| Formula | Space group | Method | Volume [Å³/atom] |
|---|---|---|---|
| ordered Sr<sub>0.5</sub>Ca<sub>1.5</sub>Pt | Pmc2<sub>1</sub>, orthorhombic | r2SCAN | 27 |